Computed values

Sr2TaNbO7 in Cm, -4.5% biaxial strain in the (001) plane, other dimensions held by DFT-PBEsol -> strain energy 50.64 meV/atom, average of the two in-plane principal stresses (tension taken as positive) -11.43 GPa
tetragonal Na<sub>2</sub>MgCdAs<sub>2</sub> in P-4m2, No. 115 by PBEsol+D3(BJ) -> average electron effective mass 0.05 m_e
monoclinic AuAg<sub>2</sub>Sn in C2/m, No. 12 by rev-vdW-DF2 -> computed energy band gap 0.0 eV
rhombohedral KGdTe<sub>2</sub> in R-3m, No. 166, -0.8% uniaxial strain along [0001] by DFT-HSE06 -> magnetic moment 1.8 μB/atom
tetragonal Ni<sub>2</sub>CuAl in I4/mmm, No. 139 by DFT-PBEsol -> density of states N(E) averaged over approximately E<sub>F</sub> ± 0.2 eV 0.326 states/eV per atom, Fermi-surface average of v<sub>F</sub> 6.727 10⁵ m/s, Voigt–Reuss–Hill shear modulus 80.24 GPa, Hill-averaged Young's modulus 210.7 GPa, C<sub>11</sub> 275.4 GPa, C<sub>12</sub> 119.5 GPa
Cd5SSeTe3 in R3m, +0.8% uniaxial strain along [0001] by Stillinger-Weber (force field) (remark: without LO-TO splitting) -> top zone-centre optical mode 337 cm⁻¹
monoclinic Al<sub>8</sub>P<sub>5</sub>Sb<sub>3</sub> in Pm, No. 6 by DFT-PBEsol -> computed energy band gap 0.4 eV
cubic ScNi<sub>4</sub>Cu in F-43m, No. 216, at 6 GPa by DFT (LDA) -> volume per atom 11 Å3/atom
rhombohedral MgAl<sub>2</sub>Te<sub>4</sub> in R-3m, No. 166 by rev-vdW-DF2 -> softest optical mode frequency at q = 0 (negative if unstable) 29.13 cm⁻¹, κ<sub>l</sub>,avg (300 K) 4.891 W/m·K, lattice thermal conductivity perpendicular to the c axis at 300 K 6.870 W/m·K, c-axis lattice thermal conductivity at 300 K 0.932 W/m·K, directionally averaged lattice thermal conductivity at 300 K without isotope scattering 5.096 W/m·K
orthorhombic Lu<sub>2</sub>NiZn in Amm2, No. 38 by SevenNet-l3i5 (machine-learned potential) -> E<sub>form</sub> -0.4 eV/atom
PtS in P42/mmc by GFN1-xTB (tight binding) (remark: doubtful: it relaxed to a cell whose proportions differ from the given one's by over 8%) -> softest optical mode frequency at q = 0 (negative if unstable) 76.09 cm⁻¹
rhombohedral Ca<sub>2</sub>CoPt<sub>3</sub> in R-3m, No. 166 by SCAN+rVV10 (remark: not the ground state) -> computed energy band gap 0.0 eV
rhombohedral V<sub>4</sub>Cr in R-3m, No. 166, at 12 GPa by DFT-HSE06 -> density of states N(E) averaged over approximately E<sub>F</sub> ± 0.2 eV 0.848 states/eV per atom
rhombohedral Cs<sub>3</sub>PS<sub>3</sub> in R3m, No. 160, -0.75% uniaxial strain along [1-100] by DFT-PBEsol -> softest optical mode frequency at q = 0 (negative if unstable) 42.69 cm⁻¹, one-third of the trace of the high-frequency dielectric tensor 4.205, directionally averaged long-wavelength refractive index 2.051
tetragonal Mg<sub>3</sub>Cd<sub>2</sub>ZnS<sub>6</sub> in P-4m2, No. 115 by DFT-r2SCAN -> mass density 3.343 g/cm³, nearest-neighbor distance averaged over all atoms 2.442 angstrom, lattice parameter a 4.019 angstrom, lattice parameter c 17.08 angstrom, mean S-site bond distance (CN = 4) 2.464 angstrom
Pb3Ge5 in Pmm2 by HSE12s -> computed energy band gap 0.0 eV